* a-In–Ga–Zn–O with cation ratio In:Ga:Zn = 10:1:1, O atom (bonded to 2 In and 1 Ga; 3.55 Å from the defect) at an O vacancy holding one H (charge +1; as H on metal; the missing O was bonded to 1 In, 1 Ga and 1 Zn; nearest metals Ga at 1.8 Å, Zn at 2.0 Å, In at 2.2 Å, In at 3.3 Å and In at 3.7 Å): r2SCAN (remark: not checked against measurements; a learned potential made the glass; the structure isn't a minimum in HSE06; without the cell's charged background, about 0.2 eV higher per unit of positive charge; with the core hole its sign may differ) initial-state O 1s binding energy relative to the average for oxygen in the defect-free film 0.38 eV, O 1s BE shift (initial state only, same atom, defective minus pristine) 0.23 eV
* a-In–Ga–Zn–O with cation ratio In:Ga:Zn = 2:1:2, O atom (bonded to 1 In, 1 Ga and 1 Zn; to 1 In, 1 Ga and 2 Zn without the defect; 2.48 Å from the defect) at an O vacancy holding one H (charge -1; as H on metal; the missing O was bonded to 1 In, 1 Ga and 1 Zn; nearest metals Ga at 1.5 Å, Zn at 1.9 Å, In at 2.0 Å, Zn at 3.4 Å and Zn at 3.7 Å): r2SCAN (remark: not checked against measurements; a learned potential made the glass; it may ionize in a larger cell; metals trap two of the electrons, and in HSE06 such forms are almost never as stable as charge +1; without the cell's charged background, about 0.2 eV higher per unit of positive charge; with the core hole its sign may differ) initial-state O 1s binding energy relative to the average for oxygen in the defect-free film -0.15 eV, O 1s BE shift (initial state only, same atom, defective minus pristine) -0.29 eV
* amorphous indium zinc oxide with an atomic In:Zn ratio of 1:3, O atom (bonded to 2 In and 1 Zn; to 2 In and 2 Zn without the defect; 2.89 Å from the defect) at an O vacancy holding one H (charge -1; as H on metal; the missing O was bonded to 3 In and 1 Zn; nearest metals Zn at 1.8 Å, In at 1.9 Å, Zn at 2.0 Å, In at 2.8 Å and In at 3.7 Å): r2SCAN (remark: not checked against measurements; a learned potential made the glass; it may ionize in a larger cell; metals trap two of the electrons, and in HSE06 such forms are almost never as stable as charge +1; includes a lasting rearrangement of the glass; without the cell's charged background, about 0.2 eV higher per unit of positive charge; with the core hole its sign may differ) initial-state O 1s binding energy relative to the average for oxygen in the defect-free film -0.37 eV, O 1s BE shift (initial state only, same atom, defective minus pristine) -0.33 eV
* amorphous indium gallium oxide with an atomic In:Ga ratio of 1:1, O atom (bonded to 1 In and 2 Ga; 2.79 Å from the defect) at interstitial H (charge -1; as H on metal; nearest metals Ga at 1.5 Å, Ga at 2.6 Å, Ga at 2.9 Å, In at 2.9 Å and Ga at 3.0 Å): r2SCAN (remark: not checked against measurements; a learned potential made the glass; usually not the lowest form at this charge; includes a lasting rearrangement of the glass; without the cell's charged background, about 0.2 eV higher per unit of positive charge; with the core hole its sign may differ) initial-state O 1s binding energy relative to the average for oxygen in the defect-free film -0.11 eV, O 1s BE shift (initial state only, same atom, defective minus pristine) 0.25 eV
* a-In–Ga–Zn–O with cation ratio In:Ga:Zn = 3:2:1, O atom (bonded to 2 In, 1 Ga and 1 Zn; 3.41 Å from the defect) at an O vacancy with one H 2.4 Å away (charge -1; as H on metal; the missing O was bonded to 1 In, 1 Ga and 2 Zn; the metals nearest to the vacant site are In at 1.7 Å, In at 1.9 Å, Ga at 2.5 Å, In at 2.5 Å and In at 3.4 Å): r2SCAN (remark: not checked against measurements; a learned potential made the glass; it may ionize in a larger cell; metals trap two of the electrons, and in HSE06 such forms are almost never as stable as charge +1; without the cell's charged background, about 0.2 eV higher per unit of positive charge; with the core hole its sign may differ) initial-state O 1s binding energy relative to the average for oxygen in the defect-free film 0.11 eV, O 1s BE shift (initial state only, same atom, defective minus pristine) -0.28 eV
* amorphous In-Zn oxide (In:Zn = 1:2), O atom (bonded to 1 In and 3 Zn; 3.85 Å from the defect) at interstitial H (charge -1; as H on metal; nearest metals Zn at 1.6 Å, Zn at 1.9 Å, In at 2.2 Å, Zn at 3.0 Å and In at 3.4 Å): r2SCAN (remark: not checked against measurements; a learned potential made the glass; usually not the lowest form at this charge; without the cell's charged background, about 0.2 eV higher per unit of positive charge; with the core hole its sign may differ) initial-state O 1s binding energy relative to the average for oxygen in the defect-free film -0.24 eV, O 1s BE shift (initial state only, same atom, defective minus pristine) 0.03 eV
* amorphous In-Ga-Zn oxide (In:Ga:Zn = 2:1:3), O atom (bonded to 1 In and 3 Zn; 3.31 Å from the defect) at an O vacancy (charge +2; the missing O was bonded to 2 In and 1 Zn; nearest metals Zn at 2.3 Å, In at 2.3 Å, In at 2.8 Å, In at 3.1 Å and In at 3.2 Å): r2SCAN (remark: not checked against measurements; a learned potential made the glass; without the cell's charged background, about 0.2 eV higher per unit of positive charge; with the core hole its sign may differ) initial-state O 1s binding energy relative to the average for oxygen in the defect-free film 0.20 eV, O 1s BE shift (initial state only, same atom, defective minus pristine) 0.03 eV
* glassy Ga2O3, O atom (bonded to 3 Ga; 3.60 Å from the defect) at interstitial H (charge -1; as a hydroxyl; nearest metals Ga at 2.5 Å, Ga at 2.5 Å, Ga at 2.7 Å, Ga at 3.2 Å and Ga at 3.2 Å): r2SCAN (remark: not checked against measurements; a learned potential made the glass; metals trap two of the electrons; without the cell's charged background, about 0.2 eV higher per unit of positive charge; with the core hole its sign may differ) initial-state O 1s binding energy relative to the average for oxygen in the defect-free film -0.52 eV, O 1s BE shift (initial state only, same atom, defective minus pristine) 0.03 eV
* amorphous In-Ga-Zn oxide (In:Ga:Zn = 2:3:1), O atom (bonded to 2 In and 1 Ga; 2.46 Å from the defect) at interstitial H (charge +1; as a hydroxyl; nearest metals In at 2.5 Å, In at 2.6 Å, In at 2.8 Å, In at 2.9 Å and Ga at 3.1 Å): r2SCAN (remark: not checked against measurements; a learned potential made the glass; without the cell's charged background, about 0.2 eV higher per unit of positive charge; with the core hole its sign may differ) initial-state O 1s binding energy relative to the average for oxygen in the defect-free film 0.10 eV, O 1s BE shift (initial state only, same atom, defective minus pristine) 0.13 eV
* amorphous In-Ga-Zn oxide (In:Ga:Zn = 1:3:6), O atom (bonded to 2 In and 2 Zn; 3.20 Å from the defect) at an O vacancy (charge +2; the missing O was bonded to 1 Ga and 3 Zn; nearest metals Zn at 1.7 Å, Ga at 2.3 Å, Ga at 2.6 Å, Zn at 2.8 Å and Zn at 2.8 Å): r2SCAN (remark: not checked against measurements; a learned potential made the glass; includes a lasting rearrangement of the glass; without the cell's charged background, about 0.2 eV higher per unit of positive charge; with the core hole its sign may differ) initial-state O 1s binding energy relative to the average for oxygen in the defect-free film 0.01 eV, O 1s BE shift (initial state only, same atom, defective minus pristine) -0.20 eV
* a-In–Ga–Zn–O with cation ratio In:Ga:Zn = 1:4:1, O atom (bonded to 1 In and 2 Ga; 3.26 Å from the defect) at interstitial H (charge -1; as a hydroxyl; nearest metals Ga at 2.4 Å, Zn at 2.4 Å, Ga at 2.5 Å, Ga at 2.5 Å and In at 2.8 Å): r2SCAN (remark: not checked against measurements; a learned potential made the glass; metals trap two of the electrons, and in HSE06 such forms are almost never as stable as charge +1; without the cell's charged background, about 0.2 eV higher per unit of positive charge; with the core hole its sign may differ) initial-state O 1s binding energy relative to the average for oxygen in the defect-free film -0.32 eV, O 1s BE shift (initial state only, same atom, defective minus pristine) -0.23 eV
* a-In–Ga–Zn–O with cation ratio In:Ga:Zn = 1:1:2, O atom (neighbours In at 2.04 Å (which has 5 O), In at 2.12 Å (6 O), In at 2.23 Å (6 O), Zn at 2.25 Å (5 O); 3.05 Å from the defect) at an O vacancy (charge +2; the missing O was bonded to 2 In, 1 Ga and 1 Zn; nearest metals In at 2.3 Å, Zn at 2.5 Å, Ga at 2.8 Å, In at 2.8 Å and Ga at 3.0 Å): r2SCAN (remark: not checked against measurements; a learned potential made the glass; without the cell's charged background, about 0.2 eV higher per unit of positive charge; with the core hole its sign may differ) initial-state O 1s binding energy relative to the average for oxygen in the defect-free film 0.03 eV, O 1s BE shift (initial state only, same atom, defective minus pristine) 0.56 eV